First-principles data

the gas-phase reaction SiCl4 + H2O → SiCl3(OH) + HCl by ωB97M-V//PBE0-D3(BJ) in PySCF (remark: not checked against measurements; the barrier from the reactants' complex may be much higher) -> enthalpy of activation, ΔH‡, at T = 298 K for a single step, with separated reactants as the zero of enthalpy 86.1 kJ mol⁻¹
the gas-phase reaction BMe2(NiPr2) → BMe2(NHiPr) + propene by r2SCAN-D4//PBE0-D3(BJ) (remark: not checked against measurements) -> single-step barrier height in enthalpy at 298 K 307.7 kJ mol⁻¹
gas-phase reaction Al(N(CH3)2)2(MeCp) → Al(cyclo[C(CH2)CHCHCHCH])(N(CH3)2) + HN(CH3)2 by ωB97M-V//PBE0-D3(BJ) (remark: this method missed its lab check on main-group barriers; the saddle lies below the separated products) -> activation enthalpy of an individual reaction step at 298 K 143.5 kJ mol⁻¹
the gas-phase reaction Si(CH3)3(N(CH3)2) → Si(CH2)(CH3)(N(CH3)2) + CH4 by rev-vdW-DF2//PBE0-D3(BJ) (remark: the same calculation in ωB97M-V missed its lab check on main-group barriers) -> activation enthalpy of an individual reaction step at 298 K 314.9 kJ mol⁻¹
gas-phase reaction Ta(N(CH3)2)5 → Ta(CH3NCH2)(N(CH3)2)3 + HN(CH3)2 by r2SCAN+rVV10//PBE0-D3(BJ) (remark: the same calculation in ωB97M-V missed its lab check on main-group barriers) -> activation enthalpy of an individual reaction step at 298 K 130.2 kJ mol⁻¹
formation of Al(CH2)(CH3)Cl and H2O from Al(CH3)2Cl and OH via gas-phase abstraction by CCSD(T)//ωB97X-D3(BJ) (remark: the same calculation in ωB97M-V missed its lab check on activation energies; the saddle lies below the separated products) -> activation enthalpy at 298 K relative to the separated reactants on the doublet surface -106.6 kJ mol⁻¹
the gas-phase reaction Ru(EtCp)2 + C6H5OH → Ru(OC6H5)(EtCp) + EtCpH, second reactant: a molecular model of a phenolic hydroxyl; surface modeled: an oxidised carbon mask, or a resist; EtCpH: 1-ethylcyclopentadiene by ωB97M-V//ωB97X-D3(BJ) (remark: not checked against measurements; the saddle lies below the separated products) -> enthalpy of the singlet transition state relative to the separated reactants at 298 K 185.3 kJ mol⁻¹
gas-phase reaction SiF3(OMe) → SiHF3 + HCHO by ωB97M-V//PBE0-D3(BJ) (remark: not checked against measurements) -> single-step barrier height in enthalpy at 298 K 334.0 kJ mol⁻¹, one-step free-energy barrier, ΔG‡, at T = 298 K and p = 1 bar 338 kJ mol⁻¹, one-step free-energy barrier, ΔG‡, at T = 500 K and p = 1 bar 340 kJ mol⁻¹, one-step free-energy barrier, ΔG‡, at T = 700 K and p = 1 bar 342 kJ mol⁻¹
gas-phase ligand exchange MoO2(acac)2 + AlH3 → MoH(O)2(acac) + AlH2(acac), acac: acetylacetonate by PBE0-D3(BJ)//ωB97X-D3(BJ) (remark: not checked against measurements) -> enthalpy of the singlet transition state relative to the separated reactants at 298 K -69.5 kJ mol⁻¹
the gas-phase reaction SbBr3 + NH3 → SbBr2(NH2) + HBr by ωB97M(2)//ωB97M-V (remark: not checked against measurements; the saddle lies below the separated products; the barrier from the reactants' complex may be much higher) -> enthalpy of activation, ΔH‡, at T = 298 K for a single step, with separated reactants as the zero of enthalpy 54.9 kJ mol⁻¹
gas-phase reaction V(OtBu)4 + H2O → V(OH)(OtBu)3 + tBuOH by ωB97M(2)//PBE0-D3(BJ) (remark: not checked against measurements; the barrier from the reactants' complex may be much higher) -> enthalpy of activation, ΔH‡, at T = 298 K for a single step, with separated reactants as the zero of enthalpy 40.6 kJ mol⁻¹
the gas-phase reaction ZnH2 + H2S → ZnH(SH) + H2 by CCSD(T)//PBE0-D3(BJ) (remark: not checked against measurements; the barrier from the reactants' complex may be much higher) -> enthalpy of activation, ΔH‡, at T = 298 K for a single step, with separated reactants as the zero of enthalpy 61.0 kJ mol⁻¹
homogeneous gas-phase protolytic reaction between SiHCl3 and CH3CH(CH3)OH producing SiHCl2OCH(CH3)2 and HCl by PBE0-D3(BJ)//ωB97X-D3(BJ) (remark: the same calculation in ωB97M-V missed its lab check on activation energies) -> enthalpy of the singlet transition state relative to the separated reactants at 298 K 34.4 kJ mol⁻¹
gas-phase oxidative-addition pathway from Ru(CO)3 + H2O to RuH(OH)(CO)3 by CCSD(T)//ωB97X-D3(BJ) (remark: the same calculation in ωB97M-V missed its lab check on activation energies; its basis overbinds saddles with such heavy atoms, so the barrier is probably too low) -> enthalpy of the singlet transition state relative to the separated reactants at 298 K -13.0 kJ mol⁻¹
gas-phase reaction Ni(dmamp)2 + HF → NiF(dmamp) + Hdmamp, dmamp: 1-dimethylamino-2-methyl-2-propoxo by PBE0-D3(BJ) (remark: not checked against measurements; the saddle lies below the separated products; a ground state's spin is unsure; the reactants first form a complex; the products need a change of spin; the barrier from the reactants' complex may be much higher) -> enthalpy of activation, ΔH‡, at T = 298 K for a single step, with separated reactants as the zero of enthalpy -35.4 kJ mol⁻¹, entropy of the transition state relative to the separated reactants at 298 K and 1 bar, single step -140 J/(mol K)
gas-phase oxidative-addition pathway from Mo(CO)5 + Si2H6 to Mo(SiH3)2(CO)5 by r2SCAN-D4//ωB97X-D3(BJ) (ωB97X-V for some structures) (remark: the same calculation in ωB97M-V missed its lab check on activation energies) -> enthalpy of the singlet transition state relative to the separated reactants at 298 K -13.2 kJ mol⁻¹
silylation channel of the gas-phase SiCl4 + SiHCl3 reaction leading to Si2Cl6 + HCl by PW6B95-D3(BJ)//ωB97X-D3(BJ) (remark: not checked against measurements) -> enthalpy of the singlet transition state relative to the separated reactants at 298 K 279.5 kJ mol⁻¹
gas-phase reaction BH2(OMe) → BH + MeOH by ωB97M-V//PBE0-D3(BJ) (remark: not checked against measurements; the saddle lies below the separated products) -> single-step barrier height in enthalpy at 298 K 454.5 kJ mol⁻¹, one-step free-energy barrier, ΔG‡, at T = 298 K and p = 1 bar 451 kJ mol⁻¹, one-step free-energy barrier, ΔG‡, at T = 500 K and p = 1 bar 448 kJ mol⁻¹, one-step free-energy barrier, ΔG‡, at T = 700 K and p = 1 bar 446 kJ mol⁻¹
the gas-phase silylation WO2Cl2 + SiH4 → WO2(SiH3)Cl + HCl by PBE0-D3(BJ)//ωB97X-D3(BJ) (remark: not checked against measurements) -> enthalpy of the singlet transition state relative to the separated reactants at 298 K 149.3 kJ mol⁻¹
gas-phase reaction Mo(cyclo[CH2CHCHCHCHCHCH])(CO)2 + SiF(OH)(OSiH3)2 → MoH(cyclo[CH2CHCHCHCHCHCH])(OSiF(OSiH3)2)(CO)2, second reactant: a molecular model of a silanol beside a fluoride; surface modeled: silica by ωB97M-V//ωB97X-D3(BJ) (remark: not checked against measurements) -> enthalpy of the singlet transition state relative to the separated reactants at 298 K -12.7 kJ mol⁻¹
gas-phase reaction SiH2Br2 → SiHBr + HBr by RPBE//ωB97M-V (remark: the same calculation in ωB97M-V missed its lab check on main-group barriers; the saddle lies below the separated products) -> activation enthalpy of an individual reaction step at 298 K 223.6 kJ mol⁻¹
formation of Al(CH3)2 and CH4 from AlH(CH3)2 and CH3 via gas-phase abstraction by ωB97M-V//ωB97X-D3(BJ) (remark: this method missed its lab check on activation energies) -> activation enthalpy at 298 K relative to the separated reactants on the doublet surface 9.4 kJ mol⁻¹
gas-phase reaction of Hf(N(CH3)2)4 with SiH4 to form Hf(N(CH3)2)3(SiH3) and HN(CH3)2 by r2SCAN-D4//ωB97X-D3(BJ) (remark: not checked against measurements) -> enthalpy of the singlet transition state relative to the separated reactants at 298 K 89.3 kJ mol⁻¹
gas-phase reaction HfCl4 + HOSiH2OSiH2OH → Hf(OSiH2OSiH2OH)Cl3 + HCl, path: direct proton transfer from the second OH; second reactant: a molecular model of a pair of neighbouring silanols; surface modeled: silica by PW6B95-D3(BJ)//ωB97X-D3(BJ) (remark: not checked against measurements; the saddle lies below the separated products) -> enthalpy of the singlet transition state relative to the separated reactants at 298 K -64.2 kJ mol⁻¹